Calculated properties

Calculations on the gas-phase dissociative electron attachment e⁻ + IrCp(CNMe) → IrCp⁻ + CNMe (CNMe: methyl isocyanide) with PBE0-D3(BJ)//ωB97X-D3(BJ) (remark: not checked against measurements; a ground state's spin is unsure) yield a 0 K thermochemical threshold energy of 2.00 eV.
Calculations on the gas-phase dissociative electron attachment e⁻ + SnEt4 → SnEt3⁻ + C2H5 with B2GP-PLYP-D3(BJ)//ωB97X-D3(BJ) (remark: not checked against measurements) yield a 0 K thermochemical threshold energy of 1.13 eV.
With ωB97M-V//ωB97X-D3(BJ), we obtain for the gas-phase ion-pair formation e⁻ + ZnMe(SiCl3) → Zn(SiCl3)⁺ + CH3⁻ + e⁻ (remark: not checked against measurements) a 0 K thermochemical threshold energy of 10.24 eV.
Calculations on the MoHCl2⁺ + Cl + 2e⁻ channel in electron ionization of gaseous MoHCl3 with r2SCAN-D4//ωB97X-D3(BJ) (remark: not checked against measurements) yield a 0 K thermochemical threshold energy of 12.71 eV.
Calculations on the gas-phase ion-pair formation e⁻ + GaMe3(PMe3) → GaMe3⁻ + PMe3⁺ + e⁻ with r2SCAN-D4//ωB97X-D3(BJ) (remark: not checked against measurements) yield a 0 K thermochemical threshold energy of 8.37 eV.
Calculations on the InHBr⁺ + H + 2e⁻ channel in electron ionization of gaseous InH2Br with CCSD(T)//ωB97X-D3(BJ) (remark: not checked against measurements) yield a 0 K thermochemical threshold energy of 10.17 eV.
Calculations on the gas-phase dissociative ionization e⁻ + TeH(vinyl) → TeH + C2H3⁺ + 2 e⁻ with r2SCAN-D4//ωB97X-D3(BJ) (remark: not checked against measurements) yield a 0 K thermochemical threshold energy of 11.17 eV.
With r2SCAN-D4//ωB97X-D3(BJ), we obtain for dissociative electron attachment to gas-phase BCl2(PH3) yielding Cl⁻ and BCl(PH3) (remark: not checked against measurements; a ground state's spin is unsure; a ligand is only loosely held, with no true bond) a 0 K thermochemical threshold energy of 1.17 eV.
With r2SCAN-D4//ωB97X-D3(BJ), we obtain for the gas-phase dissociative electron attachment e⁻ + BMe2(iPr) → BMe(iPr)⁻ + CH3 (remark: not checked against measurements) a 0 K thermochemical threshold energy of 4.12 eV.
With B2GP-PLYP-D3(BJ)//ωB97X-D3(BJ), we obtain for the gas-phase dissociative ionization e⁻ + MoO2(NMe2)2 → MoO2(NMe2) + NMe2⁺ + 2 e⁻ (remark: not checked against measurements; a ground state's spin is unsure; the ion is taken intact, though it has a lower isomer) a 0 K thermochemical threshold energy of 12.35 eV.
Calculations on the gas-phase dissociative ionization e⁻ + Mo(MeCp)(NO) → Mo(NO) + MeCp⁺ + 2 e⁻ with r2SCAN-D4//ωB97X-D3(BJ) (remark: not checked against measurements; a ground state's spin is unsure) yield a 0 K thermochemical threshold energy of 11.20 eV.
Calculations on the SiFI⁺ + Br + 2e⁻ channel in electron ionization of gaseous SiFBrI with CCSD(T)//ωB97X-D3(BJ) (remark: not checked against measurements) yield a 0 K thermochemical threshold energy of 11.51 eV.
Calculations on the gas-phase dissociative ionization e⁻ + ZrClBr → ZrBr⁺ + Cl + 2 e⁻ with r2SCAN-D4//ωB97X-D3(BJ) (remark: not checked against measurements) yield a 0 K thermochemical threshold energy of 11.89 eV.
Calculations on the gas-phase ion-pair formation e⁻ + SiCl2(NMe2)2 → SiCl(NMe2)2⁺ + Cl⁻ + e⁻ with ωB97M-V//ωB97X-D3(BJ) (remark: not checked against measurements) yield a 0 K thermochemical threshold energy of 7.11 eV.
With r2SCAN-D4//ωB97X-D3(BJ), we obtain for dissociative electron attachment to gas-phase SiBrI2 yielding I⁻ and SiBrI (remark: not checked against measurements) a 0 K thermochemical threshold energy of -1.24 eV.
With r2SCAN-D4//ωB97X-D3(BJ), we obtain for the electron-induced dipolar dissociation of gaseous SiBr2I into Br⁻ and SiBrI⁺ (remark: not checked against measurements) a 0 K thermochemical threshold energy of 7.91 eV.
With ωB97M-V//ωB97X-D3(BJ), we obtain for the gas-phase ion-pair formation e⁻ + GaH(NMe2)2 → Ga(NMe2)2⁺ + H⁻ + e⁻ (remark: not checked against measurements) a 0 K thermochemical threshold energy of 8.94 eV.
With B2GP-PLYP-D3(BJ)//ωB97X-D3(BJ), we obtain for the gas-phase ion-pair formation e⁻ + Cu(acac)2 → Cu(acac)⁺ + acac⁻ + e⁻ (acac: acetylacetonato) (remark: not checked against measurements) a 0 K thermochemical threshold energy of 8.22 eV.
Calculations on the gas-phase reaction e + TiF2Cl → TiFCl + F⁺ + 2e with PBE0-D3(BJ)//ωB97X-D3(BJ) (remark: not checked against measurements) yield a 0 K thermochemical threshold energy of 23.55 eV.
Calculations on the gas-phase dissociative ionization e⁻ + GeMe2(vinyl) → GeMe2⁺ + C2H3 + 2 e⁻ with ωB97M-V//ωB97X-D3(BJ) (remark: not checked against measurements) yield a 0 K thermochemical threshold energy of 10.24 eV.
With PBE0-D3(BJ)//ωB97X-D3(BJ), we obtain for the gas-phase reaction e + IrH2 → IrH + H⁺ + 2e (remark: not checked against measurements) a 0 K thermochemical threshold energy of 16.62 eV.
Calculations on the gas-phase dissociative electron attachment e⁻ + Rh(allyl) → Rh⁻ + allyl with B2GP-PLYP-D3(BJ)//ωB97X-D3(BJ) (remark: not checked against measurements; an atom's spin-orbit lowering may be too small) yield a 0 K thermochemical threshold energy of 2.32 eV.
Calculations on the gas-phase dissociative ionization e⁻ + SiMeBr2 → SiMeBr + Br⁺ + 2 e⁻ with r2SCAN-D4//ωB97X-D3(BJ) (remark: not checked against measurements) yield a 0 K thermochemical threshold energy of 14.81 eV.
Calculations on dissociative electron ionisation of an isolated AuF molecule into Au⁺, neutral F and 2 outgoing electrons with B2GP-PLYP-D3(BJ)//ωB97X-D3(BJ) (remark: not checked against measurements) yield a 0 K thermochemical threshold energy of 12.14 eV.
With PBE0-D3(BJ)//ωB97X-D3(BJ), we obtain for the gas-phase dissociative electron attachment e⁻ + SiH2(NMe3) → SiH(NMe3) + H⁻ (remark: not checked against measurements) a 0 K thermochemical threshold energy of 2.57 eV.
With ωB97M-V//ωB97X-D3(BJ), we obtain for the gas-phase ion-pair formation e⁻ + Ir(iPr-amd)(CO) → Ir(iPr-amd)⁻ (rearranged) + CO⁺ + e⁻ (iPr-amd: N,N'-diisopropylacetamidinato) (remark: not checked against measurements; includes a large, rough spin-orbit shift; a ground state's spin is unsure) a 0 K thermochemical threshold energy of 16.45 eV.
With PBE0-D3(BJ)//ωB97X-D3(BJ), we obtain for the LuCl⁺ + Cl + 2e⁻ channel in electron ionization of gaseous LuCl2 (remark: not checked against measurements) a 0 K thermochemical threshold energy of 11.51 eV.
With B2GP-PLYP-D3(BJ)//ωB97X-D3(BJ), we obtain for the gas-phase dissociative electron attachment e⁻ + GeCl3(NHMe) → GeCl3 + NHMe⁻ (remark: not checked against measurements) a 0 K thermochemical threshold energy of 2.99 eV.
With ωB97M-V//ωB97X-D3(BJ), we obtain for the electron-induced dipolar dissociation of gaseous WHF4 into F⁻ and WHF3⁺ (remark: not checked against measurements) a 0 K thermochemical threshold energy of 10.21 eV.
Calculations on dissociative electron attachment to gas-phase RhH(CO)3 yielding H⁻ and Rh(CO)3 with B2GP-PLYP-D3(BJ)//ωB97X-D3(BJ) (remark: not checked against measurements) yield a 0 K thermochemical threshold energy of 2.45 eV.
With B2GP-PLYP-D3(BJ)//ωB97X-D3(BJ), we obtain for the gas-phase dissociative electron attachment e⁻ + RhCl(PF3)2 → RhCl(PF3)⁻ + PF3 (remark: not checked against measurements) a 0 K thermochemical threshold energy of -0.99 eV.
With ωB97M-V//ωB97X-D3(BJ), we obtain for the gas-phase ion-pair formation e⁻ + VMe → V⁺ + CH3⁻ + e⁻ (remark: not checked against measurements) a 0 K thermochemical threshold energy of 8.79 eV.